- TiP-type ZrAs (P63/mmc): r2SCAN avg. screening shift (Zr 3d5/2) -0.03 eV